Computed values

## Ru3Co2Ni (space group P3m1, #156), (11-20) face, 5.3-Å-thick slab
r2SCAN results
remark: doubtful
magnetic moment per atom: 0.90 Bohr magnetons per atom

## GdCuOSe (space group P4/nmm, #129), (100) face, 5.8-Å-thick slab
r2SCAN results
magnetic moment per atom: 1.75 Bohr magnetons per atom

## Co3Cu (space group P4/mmm, #123), (110) face, 5.2-Å-thick slab
HSE06 results
remark: doubtful: the cells may be in different spin or electronic states, so their differences needn't come from the stated change
magnetic moment per atom: 1.49 Bohr magnetons per atom

## Ni2AuCu (space group P4mm, #99), (110) face, 5.7-Å-thick slab
HSE06 results
magnetic moment per atom: 0.47 Bohr magnetons per atom

## Sn2MnTe4 (space group C2/m, #12), (110) face, 11.7-Å-thick slab
TM results
magnetic moment per atom: 0.51 Bohr magnetons per atom

## uranium dibismuthide (space group P4/nmm, #129), (100) face, 4.4-Å-thick slab
PBEsol results
remark: not the ground state
magnetic moment per atom: 0.67 Bohr magnetons per atom

## gadolinium niobate (space group P2/c, #13)
BEEF-vdW results
magnetic moment per atom: 1.17 Bohr magnetons per atom

## VMoS3Se (space group Cm, #8)
rev-vdW-DF2 results
magnetic moment per atom: 0.11 Bohr magnetons per atom